* Ti-doped Ge (Fd-3m, 3.4×10²⁰ cm⁻³, 0.781 at.% substitutional Ti), periodic array of neutral dopants, at the undoped r2SCAN lattice, no spin-orbit coupling, conduction band edge taken at L: TASK on r²SCAN geometries (remark: not checked against measurements) doped-to-undoped conduction band velocity ratio at the filling level for one electron per dopant, corrected for supercell band folding 0.69, spectral weight retained by the unfolded CB at the energy that one electron per dopant would fill it to 86 %, fraction of conduction-band weight on titanium at the level one electron per dopant would fill to 14 %, pre-doping CB weight on the replaced atom at E_F for 1 e⁻ per dopant 0.8 %
* wurtzite gallium nitride (P63mc), (Sc(Ga) + N(i)) complex, charge +1, spin 1, about Cs symmetry, nucleus: N with 4 Ga at 1.90 to 1.96 Å, 2.82 Å from the atom with the most spin, mean of 2 alike: PBEsol on HSE06 geometries (remark: the sign means little, as η is near 1) ¹⁴N quadrupole coupling constant e²qQ/h -0.52 MHz
* a-GaZnO (Ga:Zn = 1:2), Zn atom (bonded to 4 O at 1.90 to 2.17 Å), defect-free, quenched sample 5: r²SCAN with semicore states (remark: such values missed their lab check; a learned potential made the glass) ⁶⁷Zn NMR quadrupolar coupling parameter C_Q -28.7 MHz
* 3C-silicon carbide (F-43m), Be(Si), net spin 1 μB at charge -1 and 0 μB at charge -2: DD-r²SCAN + one-dimensional multiphonon theory with HSE06 coupling (remark: from an extrapolated curve; other routes probably dominate; such values missed their lab check badly, and real capture can be far faster) direct non-radiative multiphonon capture cross-section for holes at 300 K, defect initially in charge state -2 1.6e-15 cm²